rSCAN run on AgAlTeSe (I2_12_12_1) (remark: doubtful: it includes the strain energy of another functional's geometry) finished: energy of mixing from AgAlSe2 and AgAlTe2 in the P-4m2 structure = 8.195 meV/atom